First-principles data

clean ruthenium (0001) surface, reaction Hf(NMe2)4 → C8H23HfN4* + H* (by C-H scission; Hf(NMe2)4 = tetrakis(dimethylamido)hafnium) at a full inhibitor layer of iodoethane (bound by EtI → C2H4* + I* + ½ H2; 2.5 per nm²), 1.57 nm² cell, gas at 10 Pa by transition-state theory on r2SCAN+rVV10 (remark: not checked against measurements; assumes that the H is carried off; with estimated vibrations) → log10(r_net / s⁻¹) per site at 150 °C, competing reactions neglected -2.8, log10(r_net / s⁻¹) per site at 250 °C, competing reactions neglected -3.5, log10(r_net / s⁻¹) per site at 350 °C, competing reactions neglected -4.0
β-phase Si3N4(0001) covered by 6.0 OH and 6.0 NH per nm², reaction O-H* + Hf(NEtMe)4 → O-Hf(NEtMe)3* + HNEtMe (Hf(NEtMe)4 = tetrakis(ethylmethylamido)hafnium), 1.50 nm² cell, gas at 10 Pa by transition-state theory on ωB97M-V//r2SCAN+rVV10 (remark: r2SCAN+rVV10 missed its lab check on sticking probabilities; an upper limit; no saddle was found; the slab has a lower form) → log10(r_net / s⁻¹) per site at 150 °C, competing reactions neglected 4.1, log10(r_net / s⁻¹) per site at 250 °C, competing reactions neglected 4.1, log10(r_net / s⁻¹) per site at 350 °C, competing reactions neglected 4.0, log10(r_net / s⁻¹) per site at 450 °C, competing reactions neglected 4.0